Simulation summary

We ran HSE06-D3(BJ)//r2SCAN+rVV10 on the reaction Cl* + MoO2Cl2 → MoO2Cl3* (bound by one of its O in the place of that Cl) on chlorinated m-HfO2(-111) (2.3 terminal Cl/nm², 6.9 bridging Cl/nm²) (1.31 nm² supercell) (remark: r2SCAN+rVV10 missed its lab check on barriers; includes the strain of a crowded layer) and found that its activation barrier from the adsorbed state is 0.61 eV and its transition-state level, with the zero of energy at the separated reactants is -0.05 eV.
We ran transition-state theory on r2SCAN+rVV10 on tetrakis(dimethylamido)hafnium adsorbed on a full inhibitor layer of 1-octanethiol (bound by OctSH → C8H17S* + ½ H2; 5.7 per nm²) on bare Ru(0001) (1.57 nm² cell, gas at 10 Pa) (remark: not checked against measurements; with estimated vibrations) and found that its log10 of the equilibrium fractional coverage by the intact molecule at 250 °C, ignoring reactions is -11.3.
When HfCl4 adsorbed on a full inhibitor layer of (3-aminopropyl)triethoxysilane (bound by APTES → SiC7H18NO2* + C2H5O*; 1.3 per nm²) on bare W(110) surface (1.48 nm² supercell) is calculated with transition-state theory on optB88-vdW//r2SCAN+rVV10 (remark: not checked against measurements; the adsorbed precursor has a lower state, perhaps behind a barrier; the reference layer relaxed to a lower form; with estimated vibrations), the Arrhenius activation energy of molecular desorption at 250 °C is 0.53 eV, the decadic logarithm of the molecular desorption rate constant in s⁻¹ at 150 °C is 10.2, the decadic logarithm of the molecular desorption rate constant in s⁻¹ at 250 °C is 11.4 and the decadic logarithm of the molecular desorption rate constant in s⁻¹ at 350 °C is 12.2.
We ran transition-state theory on optB88-vdW//r2SCAN+rVV10 on the reaction [CH3O3S]* + MoCl5 → Cl* + [CH3O3S]MoCl4* at a full inhibitor layer of methanesulfonic acid (bound by MeSO3H → CH3SO3* + ½ H2; 5.6 per nm²) on bare TiN(100) slab (1.78 nm² surface unit cell, gas-phase pressure of 10 Pa) (remark: not checked against measurements; from a constrained structure, not a true saddle; the adsorbed precursor is ionized, so this holds only at about one per cell; with estimated vibrations) and found that its Arrhenius activation energy of the reaction from the adsorbed state at 400 °C is 4.64 eV and its log10 k_fwd (k_fwd in s⁻¹, adsorbed reactant) at 400 °C is -23.9.
We ran transition-state theory on HSE06-D3(BJ)//r2SCAN+rVV10 on the reaction Ru(tmm)(CO)3 → Ru(tmm)(CO)2* + CO (Ru(tmm)(CO)3 = tricarbonyl(trimethylenemethane)ruthenium) at a full inhibitor layer of phenylphosphonic acid (bound by PhPO3H2 + OH* → PC6H6O3* + H2O; 3.4 per nm²), less one molecule per cell, on a-SiO2 with an OH site density of 4.1 sites/nm² (1.45 nm² surface unit cell, gas-phase pressure of 10 Pa) (remark: not checked against measurements; a higher saddle may lie on the way; an upper limit; assumes that the by-product leaves freely; from a constrained structure, not a true saddle; one patch of a glass that a learned potential made; the constraint may raise the top; the final products' energy is unknown; the slab has a lower form; with estimated vibrations) and found that its log10 of the net rate per site in s⁻¹ at 150 °C, ignoring competing reactions is -31.6, its log10 of the net rate per site in s⁻¹ at 250 °C, ignoring competing reactions is -25.9 and its log10 of the net rate per site in s⁻¹ at 350 °C, ignoring competing reactions is -22.0.